Within DFT-r2SCAN, Laves phase Ti₂Ni₃Si is found to have a volume of 12 A^3/atom.
Within r2SCAN+rVV10, VS₄Br (space group C2/c) is found to have a magnetization M of 0.0 μB/atom.